{"compound": "MgO", "system": "(H(i) + V(Mg)) complex, charge 0, spin 1/2, about C4v symmetry, nucleus: Mg with 6 O at 2.04 to 2.15 Å, 2.14 Å from the atom with the most spin, mean of 4 alike", "method": "HSE06", "remark": "HSE06, which gave the structure, may spread the hole too far", "quadrupole coupling eQVzz/h of ²⁵Mg [MHz]": 3.39, "field-gradient asymmetry η": 0.47, "net spin on the atom (in its Voronoi cell) [electrons]": -0.005, "net s spin on the atom (in its PAW sphere) [electrons]": -0.001, "net p spin on the atom (in its PAW sphere) [electrons]": -0.001, "net d spin on the atom (in its PAW sphere) [electrons]": -0.001}
{"compound": "α-quartz SiO2", "space_group": "P3221", "system": "(H(i) + Mg(Si)) complex, charge 0, spin 1/2, about C1 symmetry, nucleus: Mg with 4 O at 1.80 to 1.99 Å, part of the defect, 1.89 Å from the atom with the most spin", "method": "r2SCAN on HSE06 geometries", "quadrupole coupling eQVzz/h of ²⁵Mg [MHz]": -20.4, "net spin on the atom (in its Voronoi cell) [electrons]": -0.008}